crystal  symmetry  system  theory  remark  result
Sc3InN4  R-3m  -1.5% uniaxial strain along [1-100]  DFT-PBE  -  total energy per atom referenced to zero strain 2.998 meV/atom; uniaxial normal stress (compression negative) -5.258 GPa
CdPbSSe  R3m  biaxial ε$_∥$ = +2%, (10-10) plane  DFT-PBEsol  -  total energy per atom referenced to zero strain 4.990 meV/atom; mean in-plane normal stress in the tension-positive convention 1.756 GPa
ordered In$_{0.5}$Ga$_{0.5}$Se$_{0.5}$Te$_{0.5}$  R3m  ε$_{biax}$ = -3% in the (0001) plane, all other strains zero  PBE+D3(BJ)  -  total energy per atom referenced to zero strain 14.91 meV/atom; mean in-plane normal stress in the tension-positive convention -2.810 GPa
ordered Sn$_{0.5}$Ge$_{0.5}$O$_2$  Cmmm  uniaxial strain ∥ [010]: +1.5%, transverse dimensions constant  rigid-ion Morse (force field)  -  total energy per atom referenced to zero strain 3.474 meV/atom; uniaxial normal stress (compression negative) 6.814 GPa
ordered K$_{0.5}$Rb$_{1.5}$NiO$_2$  Amm2  biaxial ε$_∥$ = +2.4%, (001) plane  SevenNet-l3i5 (machine-learned potential)  -  total energy per atom referenced to zero strain 3.426 meV/atom; mean in-plane normal stress in the tension-positive convention 0.952 GPa
W4S7Se  Pm  -0.8% biaxial strain in the (001) plane  GFN1-xTB (tight binding)  -  total energy per atom referenced to zero strain 1.626 meV/atom; mean in-plane normal stress in the tension-positive convention -1.928 GPa
SbVBr$_8$  P2  biaxial ε$_∥$ = -1.5%, (010) plane  PBE+D3(BJ)  -  total energy per atom referenced to zero strain 1.114 meV/atom; mean in-plane normal stress in the tension-positive convention -0.383 GPa
Cd7SSe2Te4  Cm  -1.6% biaxial strain in the (001) plane  SevenNet-0 (machine-learned potential)  -  total energy per atom referenced to zero strain 1.692 meV/atom; mean in-plane normal stress in the tension-positive convention -0.531 GPa
tungsten molybdenum carbide (WMoC)  Pnc2  uniaxial strain ∥ [100]: +3%, transverse dimensions constant  MACE-MPA-0 (machine-learned potential)  -  total energy per atom referenced to zero strain 16.98 meV/atom; uniaxial normal stress (compression negative) 13.86 GPa
Sc2GaN3  P-3m1  +1% biaxial strain in the (0001) plane, other dimensions held  DFT-PBEsol  -  total energy per atom referenced to zero strain 3.232 meV/atom; mean in-plane normal stress in the tension-positive convention 5.258 GPa
Sc$_2$Ge$_2$Te$_5$  P-3m1  under uniaxial strain of +2% in the [1-100] direction  DFT (LDA)  doubtful: it includes the strain energy of another functional's geometry  total energy per atom referenced to zero strain 7.295 meV/atom
ordered Ta$_{1.5}$Nb$_{0.5}$Se$_8$I  F222  under uniaxial strain of -1% in the [001] direction  DFT-PBEsol  -  total energy per atom referenced to zero strain 0.413 meV/atom; uniaxial normal stress (compression negative) -0.469 GPa